{"compound": "CH₃NH* → CH₃N* + H* on N/Ti-terminated TiN(100)", "method": "RPBE//rev-vdW-DF2", "ETS − EIS, with the adsorbed reactant as initial state [eV]": 1.43}
{"compound": "zero-bias junction of w-Al₀.₆₇Sc₀.₃₃N(0001) with Al-terminated CoAl(001) on both sides", "system": "monodomain layer 8 cation planes thick, lower-fraction cation ordered into zigzag chains, abrupt junctions, CoAl (CsCl prototype) strained to be commensurate with the layer", "method": "PBEsol on r2SCAN+rVV10 geometries", "remark": "the same calculation in r2SCAN+rVV10 missed its lab check; sensitive to spin; includes any change in the interface's bonding", "switching-induced shift of the electron injection barrier (P away from minus toward the electrode) [eV]": -0.80}
{"compound": "slab of Si₀.₅Ge₀.₅(100) with OH and H bonded to the Si and Ge atoms of each dimer, respectively, on alternating sides of the row", "system": "etch step (*Ge)(*GeH)(*Si)Si(OH) + HF(g) + HF(g) → (*Ge)(*Si)SiF(OH) + *GeH2 + HF(g) (HF breaking the Si-Ge dimer bond, with a second HF as the proton's relay), initial coordination shell of Si: O at 1.66 Å, Si at 2.36 Å, two Ge at 2.40 and 2.46 Å, rupture of the 2.46 Å bond, supercell area 1.22 nm²", "method": "transition-state theory on rev-vdW-DF2//r2SCAN+rVV10", "remark": "r2SCAN+rVV10 missed its lab check on barriers; one random arrangement of the alloy", "log₁₀ of the surface reaction rate constant k (s⁻¹) from the adsorbed state at 25 °C": -6.4, "log₁₀ of the surface reaction rate constant k (s⁻¹) from the adsorbed state at 250 °C": 1.6, "log₁₀ of the surface reaction rate constant k (s⁻¹) from the adsorbed state at 600 °C": 6.0}
{"compound": "[RhCl(PF₃)₂]2/purge/SiH₃Cl/purge sequence for thermal RhSi ALD on MnP-structured RhSi(011) with Si termination (cell axes b < a < c)", "system": "doses: 10 Pa for 2 s then 100 Pa for 10 s, with 5 s purges", "method": "a mean-field microkinetic model on RPBE//rev-vdW-DF2 (worse than guessing on published processes)", "remark": "this model missed its lab check; growth from the precursor alone may be false; some by-products' volatility is assumed; saturation is unsure, as dense layers rebuild the surface; self-limited growth; the amount may depend on the film's assumed reach", "net per-cycle Rh growth at 400 °C [atoms/nm²]": 16, "net per-cycle Si growth at 400 °C [atoms/nm²]": 16}